Simulation summary

At the binary-encounter-Bethe (BEB) theory on G0W0 levels//ωB97X-D3(BJ) level, gaseous SiEt3 (name: triethylsilicon) (remark: not checked against measurements) shows a k$_{iz}$ (Maxwellian, T$_e$ = 2 eV) of 8.3e-16 m³/s, a k$_{iz}$ (Maxwellian, T$_e$ = 3 eV) of 5.6e-15 m³/s, a k$_{iz}$ (Maxwellian, T$_e$ = 5 eV) of 3.3e-14 m³/s and a k$_{iz}$ (Maxwellian, T$_e$ = 10 eV) of 1.6e-13 m³/s.

At the binary-encounter-Bethe (BEB) theory on G0W0 levels//ωB97X-D3(BJ) level, gaseous ZrCp(NMe2)3 (name: (cyclopentadienyl)tris(dimethylamido)zirconium) (remark: not checked against measurements) shows a k$_{iz}$ (Maxwellian, T$_e$ = 2 eV) of 2.2e-15 m³/s, a k$_{iz}$ (Maxwellian, T$_e$ = 3 eV) of 1.3e-14 m³/s, a k$_{iz}$ (Maxwellian, T$_e$ = 5 eV) of 7.2e-14 m³/s and a k$_{iz}$ (Maxwellian, T$_e$ = 10 eV) of 3.3e-13 m³/s.